Crystal  Space group  Theory  Minimum PBEsol ω_opt at Γ (< 0 if imaginary) [cm-1]  Highest Γ-point phonon frequency without LO-TO splitting (PBEsol) [cm-1]  min ω_ph(q) over cell-doubling q (PBEsol, < 0 if imaginary) [cm-1]  PBEsol frequency of the most unstable phonon mode (negative, or 0 if no mode is unstable) [cm-1]  ω_max (PBEsol phonons) [cm-1]  ⟨ω_ph⟩ from PBEsol [cm-1]
hexagonal ZrBeB  P-6m2, no. 187  PBEsol, harmonic  332  704  180  0  710  415